an adlayer of CHC on Rh(111), 1.01 nm² cell by rev-vdW-DF2 → φ (coverage 1.0 nm⁻²) 5.21 eV, average QTAIM (Bader) charge per adsorbate at 1.0 nm⁻² -0.52 e, φ (coverage 2.0 nm⁻²) 5.00 eV, average QTAIM (Bader) charge per adsorbate at 2.0 nm⁻² -0.52 e, φ (coverage 3.0 nm⁻²) 4.79 eV, average QTAIM (Bader) charge per adsorbate at 3.0 nm⁻² -0.52 e
Zn lattice-matched in-plane to an Mo(100) substrate, 1 ML film by r2SCAN+rVV10 (remark: the slab's magnetism may be an artefact) → work function 4.26 eV, closest film–substrate contact to Mo, first film layer 2.66 angstrom, Bader charge per atom in the first layer -0.13 e, top-layer spin magnetic moment per atom (Hirshfeld, absolute value) 0.00 μB
AlPt (space group P2_13), free-standing wire, 0.8 nm across and running along [110],, modeled as a periodic Al12Pt12 cell of 24 atoms by RPBE on rescaled r2SCAN geometries (remark: this method missed its lab check on elements' work functions) → work function 4.54 eV
an adlayer of atomic N on Al-terminated RuAl(100), 1.07 nm² cell by rev-vdW-DF2 (remark: lies above a mixture of thinner and denser layers in rev-vdW-DF2) → φ (coverage 3.7 nm⁻²) 4.06 eV, average QTAIM (Bader) charge per adsorbate at 3.7 nm⁻² -2.09 e, φ (coverage 5.6 nm⁻²) 4.08 eV, average QTAIM (Bader) charge per adsorbate at 5.6 nm⁻² -1.97 e, φ (coverage 7.4 nm⁻²) 4.27 eV, average QTAIM (Bader) charge per adsorbate at 7.4 nm⁻² -1.99 e
Co (space group P63/mmc), free-standing 0.74 nm thick (11-20) film, 6 atomic layers by DFT-PBEsol (remark: this method missed its lab check on elements' work functions) → work function 4.45 eV
single Ru atom on unsupported graphene with one V_C point defect, adsorption site, 71-atom periodic sheet by r2SCAN+rVV10 → Φ (atom side) 3.82 eV
H-covered Ni(111) at a coverage of 9.6 H atoms/nm², starting from the clean surface, in-plane supercell area: 0.62 nm2 by RPBE//r2SCAN+rVV10 (remark: its electronic state is in doubt; r2SCAN+rVV10 missed its lab check on level shifts) → work function 5.01 eV, work function shift with respect to the unmodified surface 0.09 eV
Al3Sc (space group Pm-3m), free-standing wire, 0.46 nm across and running along [111],, modeled as a periodic Al5Sc2 cell of 7 atoms by DFT-r2SCAN (remark: this method missed its lab check on elements' work functions; partly reconstructed from the ideal cut; magnetic here, unlike the bulk, perhaps spuriously) → work function 3.56 eV
initially bare Mo(110), after adsorbing 10.7 S per nm², 0.84 nm² cell by rev-vdW-DF2//r2SCAN+rVV10 (remark: r2SCAN+rVV10 missed its lab check on level shifts) → work function 5.29 eV, work function shift with respect to the unmodified surface 0.51 eV
pseudomorphic Rh on Ta(110), 3 monolayers by r2SCAN+rVV10 → work function 4.64 eV, closest film–substrate contact to Ta, first film layer 2.59 angstrom, Bader charge per atom in the first layer -0.52 e, top-layer spin magnetic moment per atom (Hirshfeld, absolute value) 1.41 μB, top-layer d-band centroid relative to the Fermi energy -1.72 eV
an adlayer of EtCp on Ni-terminated δ-Ni2Si(100) (axes b < a < c), 1.05 nm² cell by rev-vdW-DF2 → φ (coverage 1.0 nm⁻²) 4.28 eV, average QTAIM (Bader) charge per adsorbate at 1.0 nm⁻² -0.23 e, φ (coverage 1.9 nm⁻²) 3.81 eV, average QTAIM (Bader) charge per adsorbate at 1.9 nm⁻² -0.31 e, φ (coverage 2.9 nm⁻²) 4.22 eV, average QTAIM (Bader) charge per adsorbate at 2.9 nm⁻² -0.28 e
Os lattice-matched in-plane to an Mo(110) substrate, 3 ML by r2SCAN+rVV10 → work function 5.21 eV, closest film–substrate contact to Mo, first film layer 2.68 angstrom, Bader charge per atom in the first layer -0.32 e, top-layer spin magnetic moment per atom (Hirshfeld, absolute value) 0.00 μB, top-layer d-band centroid relative to the Fermi energy -1.74 eV